Simulation summary

interstitial H near the interface of nitrided SiO2 on Si0.75Ge0.25(110) strained to Si (0.5 Å into the amorphous SiO2 from interface 1, bonded to 1 N at charge +1, bonded to 1 Si at charge -1) was studied in TASK (remark: one site in one model; the same calculation in HSE06 missed its lab check), where its (+1/-1) charge transition level above the VBM of Si0.75Ge0.25 equals 0.71 eV.